{"formula": "C30H28N6NiO4S2", "sg": "P-1", "xc": "r2SCAN+rVV10", "⟨V_Bader⟩(N) [Å^3]": 12.4, "⟨V_Bader⟩(H) [Å^3]": 5.9, "⟨V_Bader⟩(Ni) [Å^3]": 13.5, "⟨V_Bader⟩(C) [Å^3]": 10.2, "⟨V_Bader⟩(O) [Å^3]": 14.4, "⟨V_Bader⟩(S) [Å^3]": 25.3}
{"formula": "Ti4FePt5", "sg": "P4/mmm, tetragonal", "xc": "DFT (r2SCAN)", "⟨V_Bader⟩(Ti) [Å^3]": 9.5, "⟨V_Bader⟩(Fe) [Å^3]": 10.9, "⟨V_Bader⟩(Pt) [Å^3]": 21.0}
{"formula": "CaAuInGa", "sg": "Cmc21", "xc": "DFT (r2SCAN)", "⟨V_Bader⟩(Ca) [Å^3]": 14.1, "⟨V_Bader⟩(Au) [Å^3]": 27.7, "⟨V_Bader⟩(In) [Å^3]": 24.5, "⟨V_Bader⟩(Ga) [Å^3]": 20.1}
{"formula": "Ba3In4Bi2", "sg": "C2/m", "xc": "r2SCAN+rVV10", "⟨V_Bader⟩(Ba) [Å^3]": 29.9, "⟨V_Bader⟩(In) [Å^3]": 33.3, "⟨V_Bader⟩(Bi) [Å^3]": 46.2}
{"formula": "BaAu2F8", "sg": "I-4, tetragonal", "xc": "DFT (r2SCAN)", "⟨V_Bader⟩(Ba) [Å^3]": 23.6, "⟨V_Bader⟩(Au) [Å^3]": 18.7, "⟨V_Bader⟩(F) [Å^3]": 14.6}
{"formula": "La3Pd5Al6", "sg": "Pmmn, orthorhombic", "xc": "DFT (r2SCAN)", "⟨V_Bader⟩(La) [Å^3]": 21.5, "⟨V_Bader⟩(Pd) [Å^3]": 27.4, "⟨V_Bader⟩(Al) [Å^3]": 12.2}
{"formula": "NaCuMgF6", "sg": "P312, trigonal", "xc": "DFT (r2SCAN)", "⟨V_Bader⟩(Na) [Å^3]": 8.4, "⟨V_Bader⟩(Cu) [Å^3]": 7.0, "⟨V_Bader⟩(Mg) [Å^3]": 4.5, "⟨V_Bader⟩(F) [Å^3]": 15.0}
{"formula": "Ba2Au2Sn", "sg": "C2/c, monoclinic", "xc": "DFT (r2SCAN)", "⟨V_Bader⟩(Ba) [Å^3]": 27.8, "⟨V_Bader⟩(Au) [Å^3]": 30.2, "⟨V_Bader⟩(Sn) [Å^3]": 35.3}
{"formula": "ScMgAu", "sg": "P63/mmc, hexagonal", "xc": "DFT (r2SCAN)", "⟨V_Bader⟩(Sc) [Å^3]": 11.8, "⟨V_Bader⟩(Mg) [Å^3]": 7.2, "⟨V_Bader⟩(Au) [Å^3]": 39.7}
{"formula": "V4Al23", "sg": "P63/mmc, hexagonal", "xc": "DFT (r2SCAN)", "⟨V_Bader⟩(V) [Å^3]": 14.9, "⟨V_Bader⟩(Al) [Å^3]": 15.9}
{"formula": "SrTaGe3", "sg": "P63/mmc", "xc": "DFT (r2SCAN)", "⟨V_Bader⟩(Sr) [Å^3]": 17.9, "⟨V_Bader⟩(Ta) [Å^3]": 16.8, "⟨V_Bader⟩(Ge) [Å^3]": 23.6}
{"formula": "Fe5CoSi2", "sg": "P-4m2, tetragonal", "xc": "DFT (r2SCAN)", "⟨V_Bader⟩(Fe) [Å^3]": 10.5, "⟨V_Bader⟩(Co) [Å^3]": 11.1, "⟨V_Bader⟩(Si) [Å^3]": 12.2}
{"formula": "RbPbIrCl6", "sg": "P-31c, trigonal", "xc": "r2SCAN+rVV10", "⟨V_Bader⟩(Rb) [Å^3]": 28.6, "⟨V_Bader⟩(Pb) [Å^3]": 25.6, "⟨V_Bader⟩(Ir) [Å^3]": 14.9, "⟨V_Bader⟩(Cl) [Å^3]": 32.5}
{"formula": "Au2Zn", "sg": "Cmcm, orthorhombic", "xc": "DFT (r2SCAN)", "⟨V_Bader⟩(Au) [Å^3]": 18.8, "⟨V_Bader⟩(Zn) [Å^3]": 11.5}
{"formula": "HfZrAuIn", "sg": "P4mm, tetragonal", "xc": "DFT (r2SCAN)", "⟨V_Bader⟩(Hf) [Å^3]": 16.4, "⟨V_Bader⟩(Zr) [Å^3]": 16.7, "⟨V_Bader⟩(Au) [Å^3]": 23.9, "⟨V_Bader⟩(In) [Å^3]": 24.8}
{"formula": "C2H6N8O4", "sg": "P-1, triclinic", "xc": "r2SCAN+rVV10", "⟨V_Bader⟩(C) [Å^3]": 7.2, "⟨V_Bader⟩(H) [Å^3]": 4.0, "⟨V_Bader⟩(O) [Å^3]": 15.4, "⟨V_Bader⟩(N) [Å^3]": 11.1}
{"formula": "TaCo2B", "sg": "P21/c, monoclinic", "xc": "DFT (r2SCAN)", "⟨V_Bader⟩(Ta) [Å^3]": 12.2, "⟨V_Bader⟩(Co) [Å^3]": 11.0, "⟨V_Bader⟩(B) [Å^3]": 8.5}
{"formula": "Na4SrSi2Te6", "sg": "C2, monoclinic", "xc": "r2SCAN+rVV10", "⟨V_Bader⟩(Na) [Å^3]": 10.4, "⟨V_Bader⟩(Sr) [Å^3]": 20.8, "⟨V_Bader⟩(Si) [Å^3]": 16.0, "⟨V_Bader⟩(Te) [Å^3]": 51.5}
{"formula": "Ba2CeHgSe5", "sg": "Cmc21, orthorhombic", "xc": "r2SCAN+rVV10", "⟨V_Bader⟩(Ba) [Å^3]": 27.1, "⟨V_Bader⟩(Ce) [Å^3]": 19.8, "⟨V_Bader⟩(Hg) [Å^3]": 25.5, "⟨V_Bader⟩(Se) [Å^3]": 33.8}
{"formula": "Y4Pd3Al", "sg": "Pmm2, orthorhombic", "xc": "DFT (r2SCAN)", "⟨V_Bader⟩(Y) [Å^3]": 17.0, "⟨V_Bader⟩(Pd) [Å^3]": 29.7, "⟨V_Bader⟩(Al) [Å^3]": 27.0}
{"formula": "Ba3OS2", "sg": "C2/c, monoclinic", "xc": "r2SCAN+rVV10", "⟨V_Bader⟩(Ba) [Å^3]": 28.1, "⟨V_Bader⟩(O) [Å^3]": 18.3, "⟨V_Bader⟩(S) [Å^3]": 39.2}
{"formula": "Sr3La4Te8", "sg": "C2/m", "xc": "r2SCAN+rVV10", "⟨V_Bader⟩(Sr) [Å^3]": 20.0, "⟨V_Bader⟩(La) [Å^3]": 24.6, "⟨V_Bader⟩(Te) [Å^3]": 49.3}
{"formula": "SrPt3In3", "sg": "P63/m", "xc": "DFT (r2SCAN)", "⟨V_Bader⟩(Sr) [Å^3]": 17.8, "⟨V_Bader⟩(Pt) [Å^3]": 25.7, "⟨V_Bader⟩(In) [Å^3]": 23.8}
{"formula": "C14H9ClN4O5S", "sg": "P-1, triclinic", "xc": "r2SCAN+rVV10", "⟨V_Bader⟩(C) [Å^3]": 9.8, "⟨V_Bader⟩(H) [Å^3]": 4.9, "⟨V_Bader⟩(O) [Å^3]": 15.6, "⟨V_Bader⟩(N) [Å^3]": 10.3, "⟨V_Bader⟩(S) [Å^3]": 30.8, "⟨V_Bader⟩(Cl) [Å^3]": 28.4}
{"formula": "Y2MnPt3Al4", "sg": "P-4m2", "xc": "DFT (r2SCAN)", "⟨V_Bader⟩(Y) [Å^3]": 15.6, "⟨V_Bader⟩(Mn) [Å^3]": 17.0, "⟨V_Bader⟩(Pt) [Å^3]": 33.8, "⟨V_Bader⟩(Al) [Å^3]": 8.4}
{"formula": "Tl2Cr2GeTe6", "sg": "C2/m, monoclinic", "xc": "r2SCAN+rVV10", "⟨V_Bader⟩(Tl) [Å^3]": 29.6, "⟨V_Bader⟩(Cr) [Å^3]": 12.4, "⟨V_Bader⟩(Ge) [Å^3]": 18.0, "⟨V_Bader⟩(Te) [Å^3]": 36.7}
{"formula": "La5AuSi2", "sg": "I4/mcm, tetragonal", "xc": "DFT (r2SCAN)", "⟨V_Bader⟩(La) [Å^3]": 27.2, "⟨V_Bader⟩(Au) [Å^3]": 38.5, "⟨V_Bader⟩(Si) [Å^3]": 28.6}
{"formula": "YRh7", "sg": "Fm-3m, cubic", "xc": "DFT (r2SCAN)", "⟨V_Bader⟩(Y) [Å^3]": 11.6, "⟨V_Bader⟩(Rh) [Å^3]": 15.2}
{"formula": "Ti6MnGe2", "sg": "P-62m, hexagonal", "xc": "DFT (r2SCAN)", "⟨V_Bader⟩(Ti) [Å^3]": 12.2, "⟨V_Bader⟩(Mn) [Å^3]": 22.2, "⟨V_Bader⟩(Ge) [Å^3]": 24.1}
{"formula": "CaIrGa3Al", "sg": "Pmma", "xc": "DFT (r2SCAN)", "⟨V_Bader⟩(Ca) [Å^3]": 13.9, "⟨V_Bader⟩(Ir) [Å^3]": 26.3, "⟨V_Bader⟩(Ga) [Å^3]": 19.1, "⟨V_Bader⟩(Al) [Å^3]": 12.8}
{"formula": "Rb2Si3B2O10", "sg": "Fdd2", "xc": "DFT (r2SCAN)", "⟨V_Bader⟩(Rb) [Å^3]": 26.1, "⟨V_Bader⟩(Si) [Å^3]": 2.7, "⟨V_Bader⟩(B) [Å^3]": 1.1, "⟨V_Bader⟩(O) [Å^3]": 15.6}
{"formula": "TaNbS4", "sg": "Pm, monoclinic", "xc": "r2SCAN+rVV10", "⟨V_Bader⟩(Ta) [Å^3]": 12.6, "⟨V_Bader⟩(Nb) [Å^3]": 12.6, "⟨V_Bader⟩(S) [Å^3]": 23.3}